MnGaIO6 (P-31c) | r2SCAN | electron effective mass: 0.44 m0
Rb2SnI3Br (No. 71) | r2SCAN+rVV10 | electron effective mass: 0.15 m0
SiP2O7 (silicon diphosphate) (No. 2) | r2SCAN | electron effective mass: 0.53 m0
Ba3YRhO6 (R-3c) | r2SCAN | electron effective mass: 2.90 m0
Rb4Y3UTe8 (No. 166) | r2SCAN+rVV10 | electron effective mass: 0.51 m0
C4H8F4O2Te (No. 15) | r2SCAN+rVV10 | electron effective mass: 20.00 m0
MnCrTeO6 (No. 15) | r2SCAN+U | electron effective mass: 1.90 m0
K6YbBr8 (Fm-3m) | r2SCAN+rVV10 | electron effective mass: 0.40 m0
BaSr2In6O12 (P-6) | r2SCAN | electron effective mass: 0.27 m0
Na2YCuF8 (No. 2) | r2SCAN | electron effective mass: 19.00 m0
Li2Mg3MnO6 (No. 12) | r2SCAN+U | electron effective mass: 1.60 m0
Ca2La3Si3O13 (P63/m) | r2SCAN | electron effective mass: 7.20 m0
NaPbCuS2 (P2/c) | r2SCAN | electron effective mass: 0.40 m0
Ce2SF4 (No. 166) | r2SCAN+U | electron effective mass: 46.00 m0
KNa2H3 (No. 164) | r2SCAN | electron effective mass: 0.54 m0
K3PdRh3O8 (R-3m) | r2SCAN | electron effective mass: 2.00 m0
Tl2ZrCl5F (No. 107) | r2SCAN+rVV10 | electron effective mass: 1.80 m0
Rb2Tl2SnCl6 (C2/m) | r2SCAN+rVV10 | electron effective mass: 0.65 m0
EuGa2I6 (R3) | r2SCAN+rVV10 | electron effective mass: 1.30 m0
Zr2ON2 (No. 139) | r2SCAN | electron effective mass: 0.40 m0
Cs2RbMnF6 (No. 87) | r2SCAN+U | electron effective mass: 5.00 m0
FeGe2O4 (P4122) | r2SCAN+U | electron effective mass: 0.79 m0
C2H8N4O3 (No. 14) | r2SCAN+rVV10 | electron effective mass: 3.30 m0
Ca2LaSbO6 (P21/c) | r2SCAN | electron effective mass: 0.92 m0
Ca2MgFe(CO3)4 (No. 2) | r2SCAN+U | electron effective mass: 5.20 m0
γ-caesium lead iodide (No. 62) | r2SCAN+rVV10 | electron effective mass: 0.36 m0
β-ruthenium tetraphosphide (No. 2) | r2SCAN | electron effective mass: 0.54 m0
CaLaCoFeO6 (Pc) | r2SCAN+U | electron effective mass: 1.00 m0
Nb4SiSe8 (No. 160) | r2SCAN | electron effective mass: 0.97 m0
C20H10O2 (No. 15) | r2SCAN+rVV10 | electron effective mass: 10.00 m0
TiSe2O5 (C2/c) | r2SCAN+U+rVV10 | electron effective mass: 1.30 m0
Cs3SmSb2O6 (No. 164) | r2SCAN | electron effective mass: 1.60 m0